DFT results

Na2BaMg(PO4)2 (space group P-3) by r2SCAN meta-GGA -> C15 -2.2 GPa
La4Sn3Y (space group I4/mcm) by r2SCAN meta-GGA -> incompressibility 50 GPa